DFT results

Li atom inserted into amorphous HfSiO₄, charge +1, mean over cells | DD-PBE0 on r2SCAN geometries (remark: not checked against measurements; a learned potential made the glass) | barrier to migrate 10 Å from its lowest site 0.97 eV
an extra Au atom in amorphous HfSiO4, charge +1, mean over cells | DD-PBE0 on r2SCAN geometries (remark: not checked against measurements; a learned potential made the glass; a lower path may be missing) | barrier to migrate 10 Å from its lowest site 1.31 eV
single Ir interstitial in amorphous SiO₂ containing one OH group for every six Si atoms, charge 0, mean over cells | DD-PBE0 on r2SCAN geometries (remark: not checked against measurements; the glass is a bond-switching model; a lower path may be missing) | barrier to migrate 10 Å from its lowest site 2.55 eV
Mn atom inserted into amorphous HfO₂, charge +2, mean over cells | DFT (r2SCAN) (remark: not checked against measurements; a learned potential made the glass) | barrier to migrate 10 Å from its lowest site 3.02 eV